Simulation summary

YSc2Co12Ga3 intermetallic [P6/mmm] by DFT-r2SCAN -> volume 13.7 Å^3/atom
ScIrGa intermetallic [Pnma] by DFT-r2SCAN -> mass per unit volume 10.02 g/cc, energy relative to competing phases 10 meV per atom, cohesive energy of the solid 5.60 eV per atom, D(EF) 0.50 per eV per atom
Ta7Nb2Ga4C6 (tantalum niobium gallium carbide) [P2/m] by DFT-PBEsol -> magnetic moment per atom 0.00 μB per atom
barium nitridoborate(001) [P2_12_12_1] by DFT-r2SCAN (remark: may be polar) -> γ_surf 0.80 J/m²
B9C2N9 [P1] by r2SCAN+rVV10 -> E_f -1.23 eV per atom
Gd2S3-type yttrium(III) oxide by DFT-r2SCAN -> rigidity modulus 74 GPa, modulus of elasticity in tension 193 GPa [experimental value: Y2O3 (Ia-3): shear modulus 69.6 GPa (ceramic, 298 K, extrapolated to zero porosity); Y2O3 (cubic, Ia-3): Young's modulus 165 GPa (ceramic)]
Sr3(AsO4)2 [R-3m], face: (1 1 0) by a search for surface states (r2SCAN) -> calculated band gap at the surface 4.25 eV
HgCd4ZnTe2Se4 [C2] by r2SCAN+rVV10 -> bulk modulus B0 51 GPa
LaCo3Pt2 intermetallic [P6/mmm], (21-31) face by DFT-r2SCAN -> γ_surf 1.53 J/m²
hafnium monosulfide [P6_3/mmc] by DFT-r2SCAN -> magnetic moment per atom 0.00 μB per atom
Mg4In4SiTe12 [I-4] by r2SCAN+rVV10 -> magnetic moment per atom 0.00 μB per atom
Co2TaAl intermetallic [Fm-3m], (111) face by DFT-r2SCAN -> work function φ 4.54 eV
Na12B3N7 [P1] by DFT-r2SCAN -> volume 14.5 Å^3/atom
Sn6As4OS [Pm] by DFT-r2SCAN -> magnetic moment per atom 0.00 μB per atom
NiPdP4 (nickel palladium phosphide) [P2/c] by r2SCAN+rVV10 -> volume 15.6 Å^3/atom
Na5SrGeSb5(PO4)12 [P2/m], face: (0 0 1) by r2SCAN, with faces that a learned potential relaxed and DFT didn't -> formation energy of a 5 nm nanoparticle from MLIP-relaxed slabs (no DFT relaxation) -2.087 eV per atom